First-principles data

| formula | symmetry | case | functional | remark | low-frequency dielectric constant |
|---|---|---|---|---|---|
| SrMg5P4 | #164 | - | PBEsol | - | 17.8 |
| AgInCl4 | I-4 | - | r2SCAN | - | 5.7 |
| Mo2WN6 | C222 | - | r2SCAN | doubtful | 38.9 |
| Zn4SSe3 | Cm | -1% biaxial strain in the (001) plane | r2SCAN | - | 9.2 |
| Ga2Al2S2TeSe3 | #1 | - | PBEsol | - | 10.5 |
| MgCd2ZnSe4 | #111 | - | PBEsol | doubtful | 9.8 |
| ordered Mg0.4Zn0.6Se | #119 | - | r2SCAN | - | 8.3 |
| ordered Li3As0.5Sb0.5 | #187 | - | PBEsol | - | 12.7 |